Task: estimate the LDA result for a neutral Ta monovacancy in barium strontium tantalum oxide (Ba3SrTa2O9) (P-3m1) (supercell size: 30 atoms) (remark: doubtful).
Answer: maximum atom-resolved spin moment 0.697 μ_B

Task: estimate the PBEsol result for ilmenite NiTiO3 (R-3) (remark: not the ground state).
Answer: maximum atom-resolved spin moment 1.486 μ_B
Experimentally, it has an ordered moment of 2.25 μB (ilmenite, for Ni).

Task: estimate the rev-vdW-DF2 result for a 2D slab of cadmium cobalt chloride (CdCoCl4) (C2/m) (1-layer-thick film).
Answer: maximum atom-resolved spin moment 2.499 μ_B

Task: estimate the HSE03 result for a film with its surfaces parallel to the (110) planes of titanium oxide (TiO2) (roughly 10 Å in thickness, outermost O sites occupied by Se).
Answer: maximum atom-resolved spin moment 0.309 μ_B